intermetallic VMoNi4 [C2/m, no. 12] was studied in DFT (PBE), where its mean distance from Ni to its 12 nearest neighbours equals 2.562 Å.

intermetallic VMoCo3Ni [C2, no. 5] was studied in DFT (PBE), where its mean distance from Ni to its 12 nearest neighbours equals 2.554 Å and its mean distance from Co to its 12 nearest neighbours equals 2.551 Å.